Simulation summary

1. B₂CSe (space group #122): DFT (PBEsol) lowest q = 0 optical phonon frequency ν_opt (minus sign if imaginary) 239.4 cm-1
2. Ni5SiP (space group P4/mmm): DFT (PBEsol) lowest q = 0 optical phonon frequency ν_opt (minus sign if imaginary) 151.3 cm-1
3. In₂LuN₄Sc (space group #10): DFT (r2SCAN) lowest q = 0 optical phonon frequency ν_opt (minus sign if imaginary) 98.93 cm-1, lattice thermal conductivity at room temperature, averaged over x, y and z 10.95 W m-1 K-1, lattice thermal conductivity (κxx + κyy + κzz)/3 at room temperature with one isotope per element 10.96 W m-1 K-1
4. Ag3ZrF7 (space group Cm): SevenNet-0 (machine-learned potential) lowest q = 0 optical phonon frequency ν_opt (minus sign if imaginary) 24.26 cm-1
5. L21 Au₂HfIn: DFT (PBEsol) lowest q = 0 optical phonon frequency ν_opt (minus sign if imaginary) 85.75 cm-1, electron-phonon interaction constant lambda 0.458, electronic mean free path at room temperature 7.317 nm
6. AgSr₂ (space group #58), under an applied pressure of 4 GPa: hybrid DFT (HSE06) lowest q = 0 optical phonon frequency ν_opt (minus sign if imaginary) 15.83 cm-1
7. β-GaS: r2SCAN+D3(BJ) lowest q = 0 optical phonon frequency ν_opt (minus sign if imaginary) 22.08 cm-1
8. ordered Hf₀.₅Ti₁.₅N (space group #74): MACE-MPA-0 (machine-learned potential) lowest q = 0 optical phonon frequency ν_opt (minus sign if imaginary) 66.24 cm-1
9. I₃Sc (space group #148), (0001) in-plane biaxial strain of -3%: rVV10 lowest q = 0 optical phonon frequency ν_opt (minus sign if imaginary) 46.39 cm-1
10. AlSbTeZn (space group #160), +2% uniaxial deformation along [1-100]: DFT (r2SCAN) lowest q = 0 optical phonon frequency ν_opt (minus sign if imaginary) 47.98 cm-1, mean electronic dielectric constant ε∞ 9.110, zero-frequency electronic refractive index (directional average) 3.018
11. HfRu₂Sb₂Zr (space group #115): DFT (PBEsol) lowest q = 0 optical phonon frequency ν_opt (minus sign if imaginary) 92.25 cm-1
12. EuC2 (space group I4/mmm): PET-OMat-S (machine-learned potential) lowest q = 0 optical phonon frequency ν_opt (minus sign if imaginary) 236.8 cm-1
13. Pt₂S₂Se₄Ti (space group #156), -1.5% biaxial strain in (0001), no Poisson relaxation: r2SCAN+D3(BJ) lowest q = 0 optical phonon frequency ν_opt (minus sign if imaginary) 28.70 cm-1
14. O₅SiW (space group #38): PET-OMat-S (machine-learned potential) lowest q = 0 optical phonon frequency ν_opt (minus sign if imaginary) 66.68 cm-1
15. Pt₆SnTa (space group #123): DFT (PBEsol) lowest q = 0 optical phonon frequency ν_opt (minus sign if imaginary) 59.08 cm-1
16. AlO₃Sn (space group #162), at the lattice parameters of AlGeO₃: DFT (r2SCAN) lowest q = 0 optical phonon frequency ν_opt (minus sign if imaginary) 71.22 cm-1, mean electronic dielectric constant ε∞ 3.541, zero-frequency electronic refractive index (directional average) 1.882, double refraction (ne − no) 0.025
17. ISbZn (space group #63): rVV10 (remark: doubtful: two programs disagree under rVV10) lowest q = 0 optical phonon frequency ν_opt (minus sign if imaginary) 16.47 cm-1
18. CCa₂N₂O (space group #166): MACE-MPA-0 (machine-learned potential) lowest q = 0 optical phonon frequency ν_opt (minus sign if imaginary) 118.5 cm-1
19. ZrAl3-type InPd₃ (space group #139), +2% strain along the [001] axis, no transverse cell relaxation: PET-OMat-S (machine-learned potential) lowest q = 0 optical phonon frequency ν_opt (minus sign if imaginary) 87.87 cm-1
20. 4H-ZnS (space group P63mc), +1.2% uniaxial strain along [11-20]: DFT (PBEsol) lowest q = 0 optical phonon frequency ν_opt (minus sign if imaginary) 55.01 cm-1, lattice thermal conductivity at room temperature, averaged over x, y and z 32.29 W m-1 K-1, lattice thermal conductivity κ⊥ (normal to c) at room temperature 32.59 W m-1 K-1, κL along the c axis at room temperature 31.70 W m-1 K-1, lattice thermal conductivity (κxx + κyy + κzz)/3 at room temperature with one isotope per element 36.05 W m-1 K-1; vs observed: unstrained ZnS (cubic, F-43m): thermal conductivity 27 W/(m K) (300 K); unstrained ZnS (wurtzite, P63mc): thermal conductivity 27 W/(m K) (in the basal plane); unstrained ZnS (zincblende, F-43m): thermal conductivity 26.4 W/(m K) (273 K, mineral)
21. SrTa2O6 (space group C2/m): DFT (r2SCAN) lowest q = 0 optical phonon frequency ν_opt (minus sign if imaginary) 105.8 cm-1, lattice thermal conductivity at room temperature, averaged over x, y and z 7.192 W m-1 K-1, lattice thermal conductivity (κxx + κyy + κzz)/3 at room temperature with one isotope per element 7.203 W m-1 K-1
22. H₆In₂Zr (space group #164): r2SCAN+rVV10 lowest q = 0 optical phonon frequency ν_opt (minus sign if imaginary) -207.4 cm-1
23. TaIn3 (space group I4/mmm): PET-OMat-S (machine-learned potential) lowest q = 0 optical phonon frequency ν_opt (minus sign if imaginary) 60.41 cm-1
24. Co4CuAgAl2 (space group Cmmm), +1.5% biaxial strain in the (001) plane: DFT (PBEsol) lowest q = 0 optical phonon frequency ν_opt (minus sign if imaginary) -39.82 cm-1